Simulation summary

Task: estimate the DFT (PBEsol) result for In replacing Ge (site 4 of 4) in ordered GeS0.5Te0.5 (No. 8) (substituted fraction x = 1/16).
Answer: substitution energy -0.07 eV

Q: What does DFT-LDA give for Ni replacing Cu in khatyrkite (Al2Cu) (substituted fraction x = 1/8)?
A: The substitution energy is -0.97 eV.

Task: estimate the optB88-vdW result for Ta replacing Mo in 2H-molybdenum disulphide (substituted fraction x = 1/8) (remark: doubtful: it includes the strain energy of another functional's geometry).
Answer: substitution energy -0.50 eV

Task: estimate the SevenNet-0 (machine-learned potential) result for Mg replacing In in ordered In0.5Ga0.5Te (No. 166) (substituted fraction x = 1/7).
Answer: substitution energy -0.93 eV